First-principles data

PbSe (space group Cmcm), atomically thin sheet, layer count 4 by rev-vdW-DF2 -> electron affinity 3.7 eV; vs experiment: PbSe (Fm-3m): electron affinity = 4.2 eV
MgZnNF (space group P-6m2), (11-20) surface, 7.0 Å film by PW91 -> electron affinity 3.3 eV
(010) HfTiS4 surface (space group Pc), 17.9 Å thick film by PBE -> electron affinity 5.4 eV
ReAg2Cl6 (space group R-3), atomically thin sheet, layer count 2 by SCAN -> electron affinity 5.2 eV
(11-20) PbSnSe2 surface (space group R-3m), 8.5 Å thick film by PBE -> electron affinity 3.7 eV
(001) m-ZrO2 surface, 7.8 Å thick film by PBEsol -> electron affinity 3.3 eV; vs experiment: ZrO2 (phase not stated): electron affinity = 2.07 eV
MoSSe, atomically thin sheet by PW91 (remark: doubtful) -> electron affinity 3.6 eV
InGaSe2 (space group R3m), atomically thin sheet, layer count 3 by HSE06@PBE (remark: doubtful) -> electron affinity 4.6 eV
GeSi3 (space group Pmn21), (100) surface, 7.8 Å film, hydrogen-capped by optB86b-vdW -> electron affinity 3.2 eV
(010) InGa2As3 surface (space group Cmc2_1), 7.1 Å thick film by r2SCAN -> electron affinity 3.8 eV
wurtzite AlN (space group P63mc), (11-20) surface, 9.4 Å film by PBEsol -> electron affinity 2.9 eV; vs experiment: AlN (wurtzite, P63mc): electron affinity = 1.9 eV (298 K)
(11-20) GaAl4P4As surface (space group R3m), 7.8 Å thick film by LDA -> electron affinity 4.5 eV
CsKS (space group F-43m), (110) surface, 13.7 Å film by PBE+D3(BJ) -> electron affinity 1.5 eV
(010) SnGeO4 surface (space group Cmmm), 13.1 Å thick film by PBEsol -> electron affinity 6.5 eV
InGaSeS, atomically thin sheet by PBE+D4 (remark: doubtful) -> electron affinity 4.4 eV
LaAgZnAs2 (space group P3m1), (11-20) surface, 6.4 Å film by PBEsol -> electron affinity 3.5 eV